Calculated properties

[phonons alone in PBEsol, at 300 K] orthorhombic Sc3Se2Si in Immm, #71: electron mean free path λ (300 K) = 10.3 nm
[DFT (r2SCAN)] Be6Si5O12 in I-43m: formation energy per atom = -2.7 eV/atom
[DFT (r2SCAN)] cubic Ge3Sc in Pm-3m, #221: bulk modulus B0 = 85 GPa
[DFT (r2SCAN)] tetragonal Bi2LiY in P4/nmm, #129: volume = 26 Å^3/atom